Simulation summary

monoclinic Cs1 F5 Pu1 (C2/c, no. 15) by r²SCAN => magnetization 0.25 T
monoclinic Ca2 Hf1 O6 Sc1 (P2$_{1}$/c, no. 14) by r²SCAN => magnetization 0.092 T, Fermi-level spin polarization -100 %
cubic F6 Fr2 Li1 Mo1 (Fm$\bar{3}$m, no. 225) by r2SCAN+U => magnetization 0.20 T
tetragonal Cr1 Ru2 Zn2 (I4/mmm, no. 139) by r²SCAN => magnetization 0.18 T, Fermi-level spin polarization 44 %
rhombohedral ordered Am$_{2}$Zr$_{1.5}$Ti$_{0.5}$O$_{7}$ (R$\bar{3}$m, no. 166) by r²SCAN => magnetization 0.95 T
triclinic Eu1 F6 Rh1 (P$\bar{1}$, no. 2) by r²SCAN => magnetization 0.59 T
rhombohedral Ce3 Cs3 Pa1 Se8 (R$\bar{3}$m, no. 166) by r2SCAN+rVV10 => magnetization 0.042 T
rhombohedral Ba4 O12 Re2 Ti1 (R$\bar{3}$m, no. 166) by r2SCAN+U => magnetization 0.090 T, Fermi-level spin polarization 99 %
trigonal Cl14 Mn3 Rb6 (P3, no. 143) by r2SCAN+U+rVV10 => magnetization 0.21 T
orthorhombic As3 Mn1 (Pnma, no. 62) by r²SCAN => magnetization 0.51 T, Fermi-level spin polarization 14 %
rhombohedral La1 Ni3 (R$\bar{3}$m, no. 166) by r²SCAN => magnetization 0.078 T, Fermi-level spin polarization -29 %
triclinic Ag1 Cl6 Mn1 Na2 (P1, no. 1) by r2SCAN+U => magnetization 0.20 T, Fermi-level spin polarization 100 %
tetragonal Ag1 F6 Na1 Rh1 (P4$_{2}$nm, no. 102) by r²SCAN => magnetization 0.092 T, Fermi-level spin polarization -100 %
orthorhombic Gd2 S5 U1 (Pnma, no. 62) by r²SCAN => magnetization 0.13 T
trigonal Al2 Au4 Ti3 (P$\bar{3}$m1, no. 164) by r²SCAN => magnetization 0.15 T, Fermi-level spin polarization -16 %
tetragonal Ni12 Zr1 (I4/mmm, no. 139) by r²SCAN => magnetization 0.47 T, Fermi-level spin polarization -70 %
rhombohedral Al2 Fe7 Sc3 (R$\bar{3}$m, no. 166) by r²SCAN => magnetization 0.83 T, Fermi-level spin polarization -29 %
orthorhombic Au1 Eu2 Ge3 (Fmmm, no. 69) by r²SCAN => magnetization 1.15 T, Fermi-level spin polarization 66 %
tetragonal Ag1 In3 La12 (P4/mmm, no. 123) by r²SCAN => magnetization 0.008 T, Fermi-level spin polarization 4 %
tetragonal Cu2 In1 Zr2 (P4$_{2}$/mnm, no. 136) by r²SCAN => magnetization 0.10 T, Fermi-level spin polarization -10 %
trigonal Ir1 Ni1 O6 Pd1 (P$\bar{3}$1c, no. 163) by r2SCAN+U => magnetization 0.12 T
trigonal Br9 Cr2 In3 (P3m1, no. 156) by r2SCAN+U+rVV10 => magnetization 0.085 T
orthorhombic Ga1 Sn3 Ti12 (Pmmm, no. 47) by r²SCAN => magnetization 0.12 T, Fermi-level spin polarization 21 %
rhombohedral In3 Na3 O8 Os1 (R$\bar{3}$m, no. 166) by r²SCAN => magnetization 0.12 T